Formula	Space group	Case	Method	Remark	Result	measured
NiMn3P2	Pmc21, orthorhombic	-	r2SCAN+DMFT at 600 K with a fixed double counting, paramagnetic	-	DMFT bandgap Eg in the PM phase 0.0 eV; largest equal-time local moment ⟨m_z²⟩^(1/2) from dynamical mean-field theory (DMFT) 3.29 μB; DMFT persistent local moment 3.01 μB	-
VHoB4	Pbam, orthorhombic	-	PBEsol+DMFT at 600 K with a fixed double counting, paramagnetic	4f levels left out; 4f moments left out	DMFT bandgap Eg in the PM phase 0.0 eV; DMFT mass enhancement 1/Z 1.23; linear specific-heat coefficient γ (DMFT, per f.u.) 4.3 mJ/(mol K²); equal-time local moment from DMFT 1.775 μB; DMFT persistent local moment 0.25 μB	-
CuNbZr	P4/nmm, tetragonal	-	r2SCAN+DMFT at 600 K with a fixed double counting, paramagnetic	-	DMFT bandgap Eg in the PM phase 0.0 eV; DMFT mass enhancement 1/Z 1.03; linear specific-heat coefficient γ (DMFT, per f.u.) 6.1 mJ/(mol K²); equal-time local moment from DMFT 1.72 μB; DMFT persistent local moment 0.10 μB	-
MgMn2	P63/mmc	double counting: fixed, bands: pbesol, kelvin: 600	PBEsol+DMFT at 600 K with a fixed double counting, paramagnetic	-	DMFT bandgap Eg in the PM phase 0.0 eV; DMFT persistent local moment 3.22 μB; largest equal-time local moment ⟨m_z²⟩^(1/2) from dynamical mean-field theory (DMFT) 3.44 μB	-
gamma2-Al8Mn5	R3m, rhombohedral	-	PBEsol+DMFT at 600 K with a fixed double counting, paramagnetic	-	DMFT bandgap Eg in the PM phase 0.0 eV; largest equal-time local moment ⟨m_z²⟩^(1/2) from dynamical mean-field theory (DMFT) 2.87 μB; DMFT persistent local moment 2.31 μB	-
D022 Al3Ti	-	-	r2SCAN+DMFT at 600 K with a fixed double counting, paramagnetic	-	DMFT bandgap Eg in the PM phase 0.0 eV; DMFT mass enhancement 1/Z 1.14; largest equal-time local moment ⟨m_z²⟩^(1/2) from dynamical mean-field theory (DMFT) 1.65 μB; largest long-lived local moment of the paramagnet along a single axis from dynamical mean-field theory 0.14 μB	Al3Ti (phase not stated): band gap 0 eV (metallic, no gap)
Co2BaGe2	I4/mmm, tetragonal	-	r2SCAN+DMFT at 600 K with a fixed double counting, paramagnetic	-	DMFT bandgap Eg in the PM phase 0.0 eV; DMFT mass enhancement 1/Z 1.35; linear specific-heat coefficient γ (DMFT, per f.u.) 10.0 mJ/(mol K²); largest equal-time local moment ⟨m_z²⟩^(1/2) from dynamical mean-field theory (DMFT) 1.41 μB; largest long-lived local moment of the paramagnet along a single axis from dynamical mean-field theory 0.18 μB	-
RhCd4	Im-3m	double counting: fixed, kelvin: 600	PBEsol+DMFT at 600 K with a fixed double counting, paramagnetic	-	DMFT bandgap Eg in the PM phase 0.0 eV; DMFT mass enhancement 1/Z 1.03; linear specific-heat coefficient γ (DMFT, per f.u.) 5.5 mJ/(mol K²); largest long-lived local moment of the paramagnet along a single axis from dynamical mean-field theory 0.00 μB; largest equal-time local moment ⟨m_z²⟩^(1/2) from dynamical mean-field theory (DMFT) 0.95 μB	-
Sn2CuFe2	Pmma, orthorhombic	-	PBEsol+DMFT at 600 K with a fixed double counting, paramagnetic	-	DMFT bandgap Eg in the PM phase 0.0 eV; DMFT mass enhancement 1/Z 3.07; linear specific-heat coefficient γ (DMFT, per f.u.) 35.8 mJ/(mol K²); largest equal-time local moment ⟨m_z²⟩^(1/2) from dynamical mean-field theory (DMFT) 2.17 μB; DMFT persistent local moment 1.49 μB	-
Ti3P	P42/n, tetragonal	-	PBEsol+DMFT at 600 K with a fixed double counting, paramagnetic	-	DMFT bandgap Eg in the PM phase 0.0 eV; DMFT mass enhancement 1/Z 1.21; linear specific-heat coefficient γ (DMFT, per f.u.) 8.4 mJ/(mol K²); largest equal-time local moment ⟨m_z²⟩^(1/2) from dynamical mean-field theory (DMFT) 1.66 μB; largest long-lived local moment of the paramagnet along a single axis from dynamical mean-field theory 0.15 μB	-
Fe3GaSi2	P6/mmm	-	r2SCAN+DMFT at 600 K with a fixed double counting, paramagnetic	-	DMFT bandgap Eg in the PM phase 0.0 eV; largest equal-time local moment ⟨m_z²⟩^(1/2) from dynamical mean-field theory (DMFT) 1.87 μB; DMFT persistent local moment 0.95 μB	-
Fe4TaHf	P-3m1, trigonal	-	PBEsol+DMFT at 600 K with a fixed double counting, paramagnetic	-	DMFT bandgap Eg in the PM phase 0.0 eV; DMFT mass enhancement 1/Z 1.95; linear specific-heat coefficient γ (DMFT, per f.u.) 52.3 mJ/(mol K²); largest equal-time local moment ⟨m_z²⟩^(1/2) from dynamical mean-field theory (DMFT) 1.99 μB; largest long-lived local moment of the paramagnet along a single axis from dynamical mean-field theory 0.81 μB	-
MnCo8	I4/mmm	-	r2SCAN+DMFT at 600 K with a fixed double counting, paramagnetic	-	DMFT bandgap Eg in the PM phase 0.0 eV; largest equal-time local moment ⟨m_z²⟩^(1/2) from dynamical mean-field theory (DMFT) 3.13 μB; largest long-lived local moment of the paramagnet along a single axis from dynamical mean-field theory 2.63 μB	-
FeSiB	C2/m, monoclinic	-	PBEsol+DMFT at 600 K with a fixed double counting, paramagnetic	-	DMFT bandgap Eg in the PM phase 0.0 eV; DMFT mass enhancement 1/Z 2.03; linear specific-heat coefficient γ (DMFT, per f.u.) 13.7 mJ/(mol K²); largest equal-time local moment ⟨m_z²⟩^(1/2) from dynamical mean-field theory (DMFT) 1.70 μB; largest long-lived local moment of the paramagnet along a single axis from dynamical mean-field theory 0.50 μB	-
Co15La2Li2	R-3m, rhombohedral	-	PBEsol+DMFT at 600 K with a fixed double counting, paramagnetic	-	DMFT bandgap Eg in the PM phase 0.0 eV; DMFT mass enhancement 1/Z 2.25; linear specific-heat coefficient γ (DMFT, per f.u.) 329.9 mJ/(mol K²); largest equal-time local moment ⟨m_z²⟩^(1/2) from dynamical mean-field theory (DMFT) 1.61 μB; largest long-lived local moment of the paramagnet along a single axis from dynamical mean-field theory 0.78 μB	-
Co3Fe2Mn	P4/mmm, tetragonal	-	r2SCAN+DMFT at 600 K with a fixed double counting, paramagnetic	-	DMFT bandgap Eg in the PM phase 0.0 eV; largest equal-time local moment ⟨m_z²⟩^(1/2) from dynamical mean-field theory (DMFT) 3.49 μB; DMFT persistent local moment 3.26 μB	-